Calculations on Br substituting for S (site 1 of 5) in 15R-ZnS [R3m] (1 in 15) with DFT (PBEsol) yield a ΔE<sub>sub</sub> of 2.11 eV. With GAM, we obtain for a neutral In interstitial in Na3AuIn2 [Fd-3m] (24-atom cell, from the pure elements) (remark: doubtful: it includes the strain energy of another functional's geometry) a defect formation energy of 1.16 eV. With PET-OMAD-S (machine-learned potential), we obtain for AlGa<sub>4</sub>P<sub>4</sub>As [I-4m2, no. 119] an E<sub>f</sub> of -0.41 eV per atom. Calculations on Pd<sub>3</sub>IrSc<sub>2</sub>Si<sub>4</sub> [C222, no. 21] with DFT (r2SCAN) yield a density of states N(E) averaged over approximately E<sub>F</sub> ± 0.4 eV of 0.404 states/eV per atom. Calculations on Ru substituting for Ti (7-fold site) in Ti5Se4 [I4/m] (1 in 15) with HSEsol yield a density of states N(E) averaged over approximately E<sub>F</sub> ± 0.4 eV of 0.463 states/eV per atom. Calculations on neutral antisite arsenic on the niobium sublattice in AsNbO<sub>4</sub> [Pc, no. 7] (supercell of 24 atoms) with rSCAN yield a calculated maximum bandgap in the neighbourhood of the Fermi energy of 2.162 eV and a calculated energy gap between occupied and unoccupied states of 2.162 eV. Calculations on an isolated sheet of AlCdCl<sub>4</sub> [P-1, no. 2] (2L) with sX-LDA yield a calculated E<sub>gap</sub> of 3.38 eV. Calculations on a tellurium substitutional on sulfur (site 2 of 8) in Sn<sub>2</sub>VMoS<sub>8</sub> [P3m1, no. 156] (1/32 substitution) with r2SCAN+D3(BJ) (remark: doubtful: the average over energy may be far from the value at the Fermi level itself, and can even change the other way) yield a spin polarisation near the Fermi level of 24.92 %.